First-principles data

Within r2SCAN meta-GGA, Ba2SrAl2As4 (space group C2/m) is found to have an avg. NN distance at the Sr site (10 neighbors) of 3.322 Å.